DD-r2SCAN predicts that the Mg-H pair (Mg$_{Si}$–H$_{i}$) in 4H-SiC (Si site with quasi-cubic stacking, spin magnetic moments of 2 μB in the +1 charge state and 1 μB in the 0 charge state, with the +1 state in a metastable atomic configuration) has an offset ΔQ of the potential energy curve minima for charge states +1 and 0 of 0.93 amu^½ Å and a maximum displacement of any atom between the q = +1 and q = 0 geometries of 0.15 Å. HISS predicts that Al-site Mo (Mo$_{Al}$) in α-Al$_2$O$_3$ (R-3c) (μ$_{tot}$(q = +1) = 2 μB, μ$_{tot}$(q = 0) = 3 μB) has an offset ΔQ of the potential energy curve minima for charge states +1 and 0 of 0.92 amu^½ Å and a maximum displacement of any atom between the q = +1 and q = 0 geometries of 0.08 Å.